Relaxed structures from a DFT study of Ni at the coincidence interface of Mo(110) with Ru(0001)

They can include metastable forms and reference structures, such as a clean host or a free molecule. Learned potentials proposed many of the starting structures, and made any amorphous part.

A periodic cell (Mo89NiRu64), relaxed in r2SCAN with the first 31 atoms held:
154
Lattice="-5.4571 -7.7175 0 11.8238 -2.5725 0 -0.0549 -0.0776 21.9907" pbc="T T T"
Ru -0.762 -8.306 18.39
Ru -5.352 -7.652 18.4
Ru 6.519 -7.525 18.443
Ru 1.784 -7.045 18.424
Ru 4.373 -6.079 18.427
Ru -0.421 -5.485 18.424
Ru 6.842 -4.699 18.4
Ru 9.372 -3.754 18.443
Ru 4.514 -3.25 18.439
Ru -0.374 -2.723 18.427
Ru 2.247 -1.646 18.439
Ru 4.053 -8.742 18.524
Ru -2.884 -6.584 18.488
Ru 9.046 -6.485 18.524
Ru 7.026 -2.016 18.488
Ru 2.083 -4.283 18.559
Mo -3.232 -7.916 20.695
Mo 2.267 -7.928 20.73
Mo 4.991 -7.882 20.741
Mo 7.729 -7.918 20.704
Mo -0.415 -7.815 20.73
Mo 1.317 -5.367 20.724
Mo 6.768 -5.431 20.709
Mo -1.415 -5.324 20.73
Mo 4.039 -5.251 20.724
Mo 9.545 -5.314 20.741
Mo 0.518 -2.761 20.724
Mo 5.887 -2.788 20.695
Mo 11.262 -2.821 20.709
Mo 3.181 -2.73 20.727
Mo 8.598 -2.744 20.704
Mo 1.415 -9.115 0.953
Mo 4.139 -9.121 0.961
Mo 6.867 -9.122 0.953
Mo -2.226 -6.541 0.952
Mo 0.512 -6.535 0.983
Mo 3.23 -6.535 0.968
Mo 5.959 -6.546 0.968
Mo 8.683 -6.546 0.959
Mo -0.397 -3.968 0.966
Mo 2.329 -3.962 0.972
Mo 5.057 -3.966 0.955
Mo 7.773 -3.976 0.955
Mo 10.505 -3.973 0.967
Mo 1.416 -1.389 0.955
Mo 4.151 -1.386 0.955
Mo -3.112 -7.826 3.186
Mo -0.382 -7.823 3.189
Mo 2.343 -7.825 3.19
Mo 5.067 -7.823 3.187
Mo 7.797 -7.828 3.183
Mo -1.296 -5.251 3.186
Mo 1.437 -5.251 3.194
Mo 6.885 -5.254 3.181
Mo 9.618 -5.253 3.187
Mo 4.163 -5.249 3.194
Mo 0.529 -2.678 3.186
Mo 3.257 -2.677 3.187
Mo 5.98 -2.679 3.191
Mo 8.703 -2.68 3.184
Mo 11.434 -2.683 3.179
Mo 1.46 -9.114 5.431
Mo 4.175 -9.106 5.412
Mo 6.911 -9.103 5.399
Mo -2.185 -6.536 5.413
Mo 0.546 -6.536 5.423
Mo 3.272 -6.531 5.429
Mo 5.997 -6.535 5.421
Mo 8.723 -6.539 5.4
Mo -0.362 -3.964 5.417
Mo 2.361 -3.957 5.434
Mo 5.093 -3.964 5.424
Mo 7.815 -3.962 5.417
Mo 10.546 -3.966 5.407
Mo 1.456 -1.393 5.41
Mo 4.187 -1.39 5.428
Mo -3.082 -7.818 7.645
Mo -0.352 -7.812 7.628
Mo 5.107 -7.828 7.647
Mo 7.843 -7.818 7.63
Mo 9.647 -5.264 7.61
Mo -1.265 -5.231 7.647
Mo 11.484 -2.657 7.598
Mo 2.39 -7.822 7.66
Mo 6.939 -5.252 7.656
Mo 1.466 -5.237 7.654
Mo 4.204 -5.25 7.656
Mo 0.543 -2.653 7.656
Mo 3.294 -2.669 7.657
Mo 6.027 -2.681 7.665
Mo 8.779 -2.697 7.66
Ni 10.596 -3.951 9.552
Mo 6.897 -9.188 9.841
Mo 0.532 -6.572 9.841
Mo 1.505 -9.155 9.874
Mo 4.206 -9.109 9.909
Mo 6.079 -6.64 9.853
Mo -2.234 -6.518 9.861
Mo 3.316 -6.469 9.892
Mo 8.825 -6.455 9.876
Mo 2.37 -3.97 9.887
Mo 5.097 -3.996 9.888
Mo -0.287 -3.891 9.894
Mo 7.899 -3.938 9.884
Mo 1.499 -1.423 9.89
Mo 4.272 -1.306 9.865
Ru 8.057 -7.751 12.012
Ru 5.639 -8.851 12.141
Ru -3.918 -7.838 12.108
Ru -1.324 -6.819 12.148
Ru 1.121 -5.584 12.064
Ru 3.611 -4.567 12.145
Ru 10.874 -3.86 12.065
Ru 6.146 -3.361 12.11
Ru 1.232 -2.897 12.11
Ru 8.568 -2.323 12.079
Ru 3.699 -1.914 12.145
Ru 0.789 -8.309 12.151
Ru 3.322 -7.358 12.173
Ru 5.782 -6.011 12.182
Ru 8.329 -5.011 12.166
Ru -1.265 -4.091 12.157
Ru 6.329 -10.294 14.199
Ru -0.762 -8.265 14.237
Ru 6.541 -7.541 14.241
Ru 1.76 -7.064 14.241
Ru -2.967 -6.584 14.236
Ru -0.476 -5.478 14.236
Ru 9.311 -3.719 14.222
Ru -0.313 -2.742 14.211
Ru 2.18 -1.619 14.245
Ru 4.05 -8.732 14.287
Ru 9.022 -6.472 14.279
Ru 4.256 -5.999 14.264
Ru 6.795 -4.804 14.258
Ru 2.023 -4.324 14.265
Ru 4.52 -3.264 14.25
Ru 7.013 -2.059 14.257
Ru 5.643 -8.848 16.329
Ru 0.854 -8.358 16.335
Ru -3.859 -7.879 16.291
Ru 8.127 -7.754 16.316
Ru -1.379 -6.781 16.329
Ru 5.897 -6.095 16.34
Ru 1.127 -5.603 16.297
Ru 8.409 -5.01 16.335
Ru 3.609 -4.555 16.34
Ru -1.189 -4.06 16.337
Ru 10.906 -3.843 16.333
Ru 6.101 -3.339 16.302
Ru 1.282 -2.914 16.326
Ru 8.602 -2.303 16.316
Ru 3.787 -1.839 16.307
Ru 3.353 -7.287 16.353

A periodic cell (Mo89NiRu64), relaxed in r2SCAN with the first 31 atoms held:
154
Lattice="-5.4571 -7.7175 0 11.8238 -2.5725 0 -0.0549 -0.0776 21.9907" pbc="T T T"
Ru -0.762 -8.306 18.39
Ru -5.352 -7.652 18.4
Ru 6.519 -7.525 18.443
Ru 1.784 -7.045 18.424
Ru 4.373 -6.079 18.427
Ru -0.421 -5.485 18.424
Ru 6.842 -4.699 18.4
Ru 9.372 -3.754 18.443
Ru 4.514 -3.25 18.439
Ru -0.374 -2.723 18.427
Ru 2.247 -1.646 18.439
Ru 4.053 -8.742 18.524
Ru -2.884 -6.584 18.488
Ru 9.046 -6.485 18.524
Ru 7.026 -2.016 18.488
Ru 2.083 -4.283 18.559
Mo -3.232 -7.916 20.695
Mo 2.267 -7.928 20.73
Mo 4.991 -7.882 20.741
Mo 7.729 -7.918 20.704
Mo -0.415 -7.815 20.73
Mo 1.317 -5.367 20.724
Mo 6.768 -5.431 20.709
Mo -1.415 -5.324 20.73
Mo 4.039 -5.251 20.724
Mo 9.545 -5.314 20.741
Mo 0.518 -2.761 20.724
Mo 5.887 -2.788 20.695
Mo 11.262 -2.821 20.709
Mo 3.181 -2.73 20.727
Mo 8.598 -2.744 20.704
Mo -2.264 -6.565 0.949
Mo 1.38 -9.141 0.95
Mo 4.103 -9.147 0.96
Mo 6.83 -9.148 0.956
Mo 0.474 -6.559 0.981
Mo 3.196 -6.56 0.968
Mo 5.923 -6.574 0.966
Mo 8.647 -6.571 0.96
Mo -0.435 -3.991 0.968
Mo 2.291 -3.987 0.971
Mo 5.02 -3.991 0.955
Mo 7.737 -4.002 0.956
Mo 10.467 -3.999 0.966
Mo 1.379 -1.414 0.956
Mo 4.114 -1.411 0.953
Mo -3.186 -7.874 3.187
Mo -0.455 -7.871 3.183
Mo 2.276 -7.878 3.185
Mo 5.001 -7.876 3.193
Mo 7.727 -7.877 3.187
Mo -1.371 -5.299 3.184
Mo 1.364 -5.3 3.191
Mo 4.095 -5.301 3.187
Mo 6.819 -5.306 3.182
Mo 9.548 -5.302 3.193
Mo 0.452 -2.725 3.188
Mo 3.185 -2.725 3.187
Mo 5.911 -2.73 3.187
Mo 8.636 -2.732 3.187
Mo 11.362 -2.732 3.182
Mo 1.349 -9.183 5.414
Mo 4.077 -9.183 5.419
Mo 6.811 -9.189 5.429
Mo -2.292 -6.608 5.413
Mo 0.442 -6.603 5.399
Mo 3.169 -6.607 5.42
Mo 5.896 -6.615 5.424
Mo 8.622 -6.608 5.418
Mo -0.469 -4.034 5.42
Mo 2.257 -4.038 5.405
Mo 4.994 -4.04 5.413
Mo 7.706 -4.033 5.429
Mo 10.438 -4.039 5.424
Mo 1.343 -1.457 5.414
Mo 4.079 -1.462 5.414
Mo -0.477 -7.9 7.61
Mo 2.235 -7.919 7.648
Mo 4.963 -7.913 7.635
Mo -1.395 -5.352 7.648
Mo 9.523 -5.35 7.633
Mo 1.331 -5.348 7.631
Mo 3.14 -2.791 7.609
Mo -3.191 -7.944 7.66
Mo 7.714 -7.927 7.654
Mo 4.059 -5.336 7.653
Mo 6.789 -5.35 7.654
Mo 0.432 -2.772 7.653
Mo 5.85 -2.757 7.661
Mo 8.596 -2.763 7.654
Mo 11.332 -2.775 7.655
Ni 4.052 -1.496 9.554
Mo 0.35 -6.739 9.841
Mo 4.061 -9.151 9.879
Mo 6.787 -9.24 9.856
Mo -2.375 -6.701 9.907
Mo 5.879 -6.741 9.866
Mo 3.107 -6.579 9.863
Mo 8.656 -6.612 9.876
Mo -0.425 -4.085 9.861
Mo 4.959 -4.063 9.89
Mo 7.666 -4.077 9.857
Mo 10.327 -4.101 9.869
Mo 2.256 -4.038 9.882
Mo 6.752 -1.576 9.906
Mo 1.329 -1.496 9.891
Ru 1.166 -5.579 12.017
Ru -3.841 -7.842 12.108
Ru 8.098 -7.757 12.055
Ru 3.659 -4.556 12.12
Ru 6.157 -3.334 12.107
Ru 1.297 -2.887 12.12
Ru 8.625 -2.341 12.058
Ru 3.847 -1.784 12.052
Ru 5.666 -8.834 12.164
Ru 0.856 -8.259 12.154
Ru 3.45 -7.299 12.172
Ru -1.259 -6.761 12.154
Ru 5.898 -5.966 12.174
Ru 8.419 -4.994 12.165
Ru -1.22 -3.996 12.169
Ru -0.779 -1.243 12.176
Ru -0.713 -8.236 14.213
Ru 1.829 -7.048 14.233
Ru -0.44 -5.443 14.233
Ru 4.531 -3.216 14.206
Ru 2.27 -1.617 14.204
Ru 6.395 -10.239 14.26
Ru 4.075 -8.722 14.287
Ru 6.576 -7.525 14.251
Ru -2.932 -6.567 14.253
Ru 9.056 -6.456 14.286
Ru 4.319 -5.965 14.257
Ru 6.853 -4.776 14.259
Ru 2.055 -4.322 14.254
Ru 9.35 -3.699 14.251
Ru -0.249 -2.734 14.257
Ru 7.056 -2.054 14.253
Ru 5.655 -8.828 16.344
Ru 0.879 -8.344 16.324
Ru -3.816 -7.887 16.292
Ru 8.149 -7.744 16.328
Ru -1.347 -6.77 16.324
Ru 5.923 -6.074 16.336
Ru 1.152 -5.598 16.291
Ru 8.43 -5.003 16.344
Ru 3.635 -4.535 16.325
Ru 6.108 -3.328 16.291
Ru 1.326 -2.903 16.325
Ru 8.62 -2.289 16.329
Ru 3.818 -1.827 16.305
Ru -0.889 -1.259 16.336
Ru 3.376 -7.271 16.351
Ru -1.168 -4.058 16.35

A periodic cell (Mo89NiRu64), relaxed in r2SCAN with the first 31 atoms held:
154
Lattice="-5.4571 -7.7175 0 11.8238 -2.5725 0 -0.0549 -0.0776 21.9907" pbc="T T T"
Ru -0.762 -8.306 18.39
Ru -5.352 -7.652 18.4
Ru 6.519 -7.525 18.443
Ru 1.784 -7.045 18.424
Ru 4.373 -6.079 18.427
Ru -0.421 -5.485 18.424
Ru 6.842 -4.699 18.4
Ru 9.372 -3.754 18.443
Ru 4.514 -3.25 18.439
Ru -0.374 -2.723 18.427
Ru 2.247 -1.646 18.439
Ru 4.053 -8.742 18.524
Ru -2.884 -6.584 18.488
Ru 9.046 -6.485 18.524
Ru 7.026 -2.016 18.488
Ru 2.083 -4.283 18.559
Mo -3.232 -7.916 20.695
Mo 2.267 -7.928 20.73
Mo 4.991 -7.882 20.741
Mo 7.729 -7.918 20.704
Mo -0.415 -7.815 20.73
Mo 1.317 -5.367 20.724
Mo 6.768 -5.431 20.709
Mo -1.415 -5.324 20.73
Mo 4.039 -5.251 20.724
Mo 9.545 -5.314 20.741
Mo 0.518 -2.761 20.724
Mo 5.887 -2.788 20.695
Mo 11.262 -2.821 20.709
Mo 3.181 -2.73 20.727
Mo 8.598 -2.744 20.704
Mo 1.401 -9.11 0.953
Mo 4.125 -9.116 0.962
Mo 6.853 -9.118 0.955
Mo -2.242 -6.534 0.953
Mo 0.497 -6.529 0.984
Mo 3.215 -6.528 0.968
Mo 5.947 -6.542 0.969
Mo 8.67 -6.541 0.959
Mo -0.41 -3.964 0.968
Mo 2.314 -3.955 0.973
Mo 5.042 -3.961 0.956
Mo 7.758 -3.969 0.956
Mo 10.49 -3.969 0.967
Mo 1.402 -1.384 0.957
Mo 4.135 -1.38 0.955
Mo -3.139 -7.817 3.191
Mo -0.413 -7.811 3.187
Mo 2.317 -7.815 3.19
Mo 5.041 -7.815 3.188
Mo 7.771 -7.82 3.19
Mo -1.324 -5.241 3.187
Mo 1.409 -5.241 3.198
Mo 4.138 -5.24 3.19
Mo 6.861 -5.246 3.182
Mo 9.593 -5.244 3.188
Mo 0.5 -2.667 3.189
Mo 3.228 -2.666 3.191
Mo 5.949 -2.668 3.193
Mo 8.678 -2.673 3.184
Mo 11.41 -2.672 3.185
Mo 1.407 -9.091 5.414
Mo 4.143 -9.093 5.413
Mo 6.868 -9.097 5.415
Mo -2.227 -6.522 5.423
Mo 0.502 -6.519 5.42
Mo 3.238 -6.52 5.433
Mo 5.961 -6.522 5.421
Mo 8.691 -6.52 5.406
Mo 10.502 -3.957 5.407
Mo -0.401 -3.947 5.423
Mo 2.328 -3.947 5.427
Mo 5.051 -3.949 5.421
Mo 7.773 -3.948 5.415
Mo 1.411 -1.374 5.424
Mo 4.135 -1.368 5.439
Mo -0.406 -7.795 7.632
Mo 2.332 -7.799 7.646
Mo 5.079 -7.818 7.646
Mo 7.798 -7.787 7.634
Mo -1.316 -5.219 7.648
Mo 1.418 -5.22 7.649
Mo 6.88 -5.238 7.644
Mo 9.61 -5.22 7.628
Mo 11.414 -2.66 7.644
Mo 8.686 -2.649 7.625
Mo -3.164 -7.78 7.683
Mo 4.158 -5.234 7.66
Mo 5.965 -2.659 7.657
Mo 0.51 -2.649 7.651
Mo 3.239 -2.649 7.662
Ni 6.915 -9.161 9.771
Mo 0.483 -6.55 9.839
Mo 7.792 -3.945 9.839
Mo 10.468 -3.863 9.847
Mo 1.439 -9.135 9.879
Mo 4.157 -9.026 9.864
Mo 6.033 -6.678 9.864
Mo -2.294 -6.508 9.885
Mo 3.267 -6.456 9.876
Mo 8.744 -6.48 9.864
Mo 2.331 -3.955 9.898
Mo 5.043 -3.968 9.893
Mo -0.35 -3.892 9.879
Mo 1.41 -1.41 9.91
Mo 4.19 -1.269 9.858
Ru 8.074 -7.765 11.996
Ru 1.15 -5.59 12.048
Ru 8.634 -2.366 12.029
Ru 5.667 -8.892 12.067
Ru -3.905 -7.824 12.064
Ru -1.303 -6.83 12.136
Ru 3.635 -4.588 12.143
Ru 6.176 -3.367 12.102
Ru 1.265 -2.93 12.146
Ru 3.735 -1.938 12.148
Ru 0.802 -8.318 12.154
Ru 3.354 -7.359 12.167
Ru 5.826 -6.01 12.157
Ru 8.366 -5.005 12.155
Ru -1.245 -4.104 12.163
Ru -0.825 -1.343 12.21
Ru 6.375 -10.262 14.232
Ru -0.746 -8.277 14.233
Ru 6.546 -7.564 14.225
Ru 1.784 -7.072 14.235
Ru -2.952 -6.597 14.238
Ru -0.455 -5.493 14.236
Ru 9.326 -3.729 14.241
Ru 7.043 -2.07 14.243
Ru 2.2 -1.617 14.234
Ru 4.085 -8.752 14.25
Ru 9.026 -6.485 14.259
Ru 4.284 -6.01 14.258
Ru 6.826 -4.809 14.25
Ru 2.046 -4.336 14.275
Ru 4.545 -3.279 14.253
Ru -0.278 -2.791 14.268
Ru 5.647 -8.846 16.334
Ru 0.867 -8.366 16.33
Ru -3.84 -7.884 16.298
Ru 8.133 -7.758 16.31
Ru 3.367 -7.298 16.346
Ru -1.367 -6.788 16.326
Ru 5.91 -6.1 16.331
Ru 1.14 -5.613 16.299
Ru 8.418 -5.023 16.338
Ru 3.624 -4.564 16.34
Ru -1.192 -4.079 16.349
Ru 10.918 -3.846 16.333
Ru 6.119 -3.343 16.301
Ru 1.304 -2.922 16.338
Ru 8.616 -2.3 16.312
Ru 3.8 -1.845 16.305

A periodic cell (Mo89NiRu64), relaxed in r2SCAN with the first 31 atoms held:
154
Lattice="-5.4571 -7.7175 0 11.8238 -2.5725 0 -0.0549 -0.0776 21.9907" pbc="T T T"
Ru -0.762 -8.306 18.39
Ru -5.352 -7.652 18.4
Ru 6.519 -7.525 18.443
Ru 1.784 -7.045 18.424
Ru 4.373 -6.079 18.427
Ru -0.421 -5.485 18.424
Ru 6.842 -4.699 18.4
Ru 9.372 -3.754 18.443
Ru 4.514 -3.25 18.439
Ru -0.374 -2.723 18.427
Ru 2.247 -1.646 18.439
Ru 4.053 -8.742 18.524
Ru -2.884 -6.584 18.488
Ru 9.046 -6.485 18.524
Ru 7.026 -2.016 18.488
Ru 2.083 -4.283 18.559
Mo -3.232 -7.916 20.695
Mo 2.267 -7.928 20.73
Mo 4.991 -7.882 20.741
Mo 7.729 -7.918 20.704
Mo -0.415 -7.815 20.73
Mo 1.317 -5.367 20.724
Mo 6.768 -5.431 20.709
Mo -1.415 -5.324 20.73
Mo 4.039 -5.251 20.724
Mo 9.545 -5.314 20.741
Mo 0.518 -2.761 20.724
Mo 5.887 -2.788 20.695
Mo 11.262 -2.821 20.709
Mo 3.181 -2.73 20.727
Mo 8.598 -2.744 20.704
Mo 1.391 -9.124 0.953
Mo 4.115 -9.13 0.961
Mo 6.842 -9.131 0.956
Mo 5.936 -6.556 0.968
Mo 8.66 -6.554 0.961
Mo -2.251 -6.549 0.952
Mo 0.486 -6.543 0.984
Mo 3.206 -6.542 0.969
Mo -0.421 -3.977 0.968
Mo 2.303 -3.97 0.973
Mo 5.034 -3.976 0.955
Mo 7.749 -3.985 0.956
Mo 10.481 -3.982 0.968
Mo 1.39 -1.397 0.956
Mo 4.125 -1.395 0.954
Mo -3.16 -7.842 3.189
Mo -0.429 -7.836 3.187
Mo 2.3 -7.842 3.186
Mo 5.021 -7.842 3.191
Mo 7.751 -7.845 3.187
Mo -1.345 -5.266 3.186
Mo 1.389 -5.266 3.196
Mo 4.117 -5.264 3.19
Mo 6.842 -5.273 3.185
Mo 9.573 -5.272 3.191
Mo 0.481 -2.693 3.191
Mo 3.21 -2.69 3.186
Mo 5.934 -2.695 3.189
Mo 8.661 -2.7 3.186
Mo 11.386 -2.699 3.185
Mo 1.385 -9.133 5.416
Mo 4.104 -9.126 5.426
Mo 6.84 -9.135 5.415
Mo -2.253 -6.559 5.418
Mo 0.474 -6.559 5.415
Mo 3.199 -6.553 5.426
Mo 5.928 -6.561 5.418
Mo 8.668 -6.566 5.426
Mo -0.428 -3.987 5.425
Mo 2.298 -3.982 5.421
Mo 5.022 -3.987 5.42
Mo 7.748 -3.99 5.415
Mo 10.479 -3.991 5.42
Mo 1.384 -1.413 5.419
Mo 4.109 -1.418 5.41
Mo -0.434 -7.852 7.614
Mo 5.011 -7.852 7.632
Mo 7.744 -7.855 7.636
Mo 6.832 -5.286 7.642
Mo 9.569 -5.288 7.63
Mo 8.654 -2.709 7.638
Mo 11.38 -2.715 7.644
Mo -3.161 -7.848 7.652
Mo 2.264 -7.824 7.674
Mo -1.315 -5.295 7.675
Mo 1.386 -5.266 7.657
Mo 4.109 -5.272 7.659
Mo 0.479 -2.705 7.66
Mo 3.214 -2.684 7.656
Mo 5.93 -2.698 7.651
Ni 0.38 -6.692 9.78
Mo 7.726 -4.02 9.849
Mo 1.427 -9.21 9.882
Mo 6.818 -9.168 9.851
Mo 4.112 -9.092 9.869
Mo 5.928 -6.667 9.869
Mo -2.344 -6.548 9.876
Mo 3.165 -6.502 9.86
Mo 8.697 -6.545 9.868
Mo -0.367 -4.008 9.861
Mo 2.297 -3.986 9.882
Mo 5.001 -3.997 9.887
Mo 10.38 -4.032 9.87
Mo 1.383 -1.438 9.888
Mo 4.224 -1.254 9.857
Ru 8.083 -7.759 12.036
Ru 1.158 -5.591 12.008
Ru 8.629 -2.357 12.038
Ru 0.831 -8.281 12.1
Ru -3.875 -7.841 12.116
Ru -1.271 -6.794 12.099
Ru 3.645 -4.592 12.128
Ru 6.17 -3.367 12.113
Ru 1.27 -2.913 12.127
Ru 3.756 -1.91 12.148
Ru 5.668 -8.864 12.165
Ru 3.398 -7.329 12.162
Ru 5.877 -5.988 12.189
Ru 8.39 -5.003 12.163
Ru -1.23 -4.055 12.159
Ru -0.792 -1.27 12.188
Ru -0.723 -8.252 14.207
Ru 6.566 -7.54 14.25
Ru 1.796 -7.066 14.218
Ru -2.926 -6.584 14.227
Ru -0.446 -5.479 14.217
Ru 2.039 -4.344 14.234
Ru 9.34 -3.713 14.249
Ru 4.543 -3.269 14.244
Ru 7.04 -2.055 14.227
Ru 2.215 -1.624 14.245
Ru 6.386 -10.256 14.267
Ru 4.068 -8.737 14.283
Ru 9.045 -6.467 14.283
Ru 4.302 -5.994 14.257
Ru 6.841 -4.791 14.265
Ru -0.27 -2.76 14.257
Ru 5.648 -8.835 16.343
Ru 0.87 -8.355 16.322
Ru -3.823 -7.88 16.3
Ru 8.145 -7.756 16.32
Ru 3.367 -7.283 16.343
Ru -1.354 -6.783 16.321
Ru 5.917 -6.087 16.342
Ru 1.144 -5.609 16.287
Ru 8.426 -5.012 16.343
Ru 3.62 -4.555 16.328
Ru -1.176 -4.071 16.343
Ru 10.925 -3.841 16.342
Ru 6.116 -3.333 16.298
Ru 1.313 -2.924 16.328
Ru 8.61 -2.298 16.32
Ru 3.812 -1.835 16.302

A periodic cell (Mo89NiRu64), relaxed in r2SCAN with the first 31 atoms held:
154
Lattice="-5.4571 -7.7175 0 11.8238 -2.5725 0 -0.0549 -0.0776 21.9907" pbc="T T T"
Ru -0.762 -8.306 18.39
Ru -5.352 -7.652 18.4
Ru 6.519 -7.525 18.443
Ru 1.784 -7.045 18.424
Ru 4.373 -6.079 18.427
Ru -0.421 -5.485 18.424
Ru 6.842 -4.699 18.4
Ru 9.372 -3.754 18.443
Ru 4.514 -3.25 18.439
Ru -0.374 -2.723 18.427
Ru 2.247 -1.646 18.439
Ru 4.053 -8.742 18.524
Ru -2.884 -6.584 18.488
Ru 9.046 -6.485 18.524
Ru 7.026 -2.016 18.488
Ru 2.083 -4.283 18.559
Mo -3.232 -7.916 20.695
Mo 2.267 -7.928 20.73
Mo 4.991 -7.882 20.741
Mo 7.729 -7.918 20.704
Mo -0.415 -7.815 20.73
Mo 1.317 -5.367 20.724
Mo 6.768 -5.431 20.709
Mo -1.415 -5.324 20.73
Mo 4.039 -5.251 20.724
Mo 9.545 -5.314 20.741
Mo 0.518 -2.761 20.724
Mo 5.887 -2.788 20.695
Mo 11.262 -2.821 20.709
Mo 3.181 -2.73 20.727
Mo 8.598 -2.744 20.704
Mo 1.396 -9.122 0.952
Mo 4.118 -9.126 0.96
Mo 6.846 -9.129 0.955
Mo 5.938 -6.553 0.968
Mo 8.662 -6.551 0.961
Mo -2.251 -6.544 0.952
Mo 0.489 -6.54 0.981
Mo 3.209 -6.539 0.968
Mo -0.419 -3.973 0.968
Mo 2.307 -3.966 0.973
Mo 5.034 -3.97 0.955
Mo 7.752 -3.982 0.956
Mo 10.483 -3.979 0.968
Mo 1.395 -1.396 0.956
Mo 4.129 -1.389 0.955
Mo -3.154 -7.836 3.188
Mo -0.426 -7.832 3.183
Mo 2.304 -7.836 3.186
Mo 5.028 -7.836 3.189
Mo 7.755 -7.838 3.189
Mo -1.339 -5.26 3.185
Mo 1.394 -5.259 3.194
Mo 4.125 -5.259 3.189
Mo 6.845 -5.265 3.182
Mo 9.578 -5.265 3.19
Mo 0.484 -2.684 3.191
Mo 3.213 -2.687 3.191
Mo 5.939 -2.689 3.187
Mo 8.667 -2.694 3.189
Mo 11.394 -2.694 3.182
Mo 1.393 -9.126 5.415
Mo 4.123 -9.125 5.413
Mo 6.846 -9.125 5.415
Mo -2.25 -6.55 5.415
Mo 0.481 -6.551 5.408
Mo 3.212 -6.547 5.421
Mo 5.93 -6.548 5.429
Mo 8.665 -6.548 5.413
Mo -0.423 -3.975 5.422
Mo 2.305 -3.973 5.424
Mo 5.029 -3.978 5.422
Mo 7.757 -3.981 5.415
Mo 10.493 -3.987 5.43
Mo 1.391 -1.404 5.421
Mo 4.125 -1.399 5.416
Mo -3.154 -7.843 7.647
Mo -0.425 -7.834 7.617
Mo 2.308 -7.835 7.638
Mo 5.02 -7.838 7.634
Mo 7.761 -7.845 7.637
Mo -1.337 -5.258 7.639
Mo 1.389 -5.273 7.629
Mo 6.839 -5.273 7.649
Mo 9.578 -5.274 7.631
Mo 5.935 -2.693 7.647
Mo 8.66 -2.694 7.637
Mo 4.095 -5.243 7.676
Mo 0.513 -2.709 7.678
Mo 3.218 -2.678 7.655
Mo 11.395 -2.705 7.651
Mo 6.843 -9.154 9.845
Mo 0.465 -6.576 9.815
Ni 2.283 -4.003 9.772
Mo 7.734 -3.992 9.848
Mo 1.41 -9.171 9.867
Mo 4.125 -9.087 9.872
Mo -2.295 -6.551 9.866
Mo 5.934 -6.647 9.854
Mo 3.203 -6.457 9.878
Mo 8.698 -6.533 9.873
Mo -0.343 -3.952 9.874
Mo 4.989 -3.97 9.911
Mo 10.402 -4.017 9.854
Mo 1.425 -1.443 9.917
Mo 4.174 -1.334 9.852
Ru 8.078 -7.761 12.034
Ru 1.171 -5.566 12.016
Ru 8.629 -2.36 12.036
Ru 0.815 -8.312 12.147
Ru -3.88 -7.813 12.107
Ru 3.382 -7.342 12.146
Ru -1.294 -6.818 12.147
Ru 3.6 -4.586 12.068
Ru -1.238 -4.073 12.144
Ru 6.195 -3.36 12.103
Ru 1.288 -2.954 12.07
Ru 5.668 -8.861 12.156
Ru 5.869 -5.993 12.184
Ru 8.391 -5 12.159
Ru 3.759 -1.902 12.166
Ru -0.797 -1.278 12.185
Ru -0.734 -8.265 14.229
Ru 6.559 -7.534 14.245
Ru 1.794 -7.059 14.223
Ru -2.933 -6.578 14.244
Ru 4.291 -5.978 14.233
Ru -0.441 -5.478 14.223
Ru 9.346 -3.718 14.244
Ru 4.542 -3.284 14.239
Ru -0.253 -2.764 14.234
Ru 7.047 -2.059 14.243
Ru 2.201 -1.629 14.24
Ru 6.382 -10.253 14.262
Ru 4.07 -8.735 14.282
Ru 9.046 -6.465 14.281
Ru 6.842 -4.792 14.261
Ru 2.051 -4.327 14.264
Ru 5.646 -8.834 16.341
Ru 0.872 -8.356 16.329
Ru -3.826 -7.882 16.298
Ru 8.141 -7.751 16.32
Ru 3.37 -7.281 16.341
Ru -1.356 -6.781 16.329
Ru 5.908 -6.085 16.339
Ru 1.145 -5.607 16.291
Ru 8.427 -5.013 16.342
Ru 3.623 -4.556 16.332
Ru -1.176 -4.067 16.341
Ru 6.115 -3.335 16.295
Ru 1.31 -2.922 16.332
Ru 8.616 -2.298 16.32
Ru 3.809 -1.839 16.299
Ru -0.895 -1.274 16.339
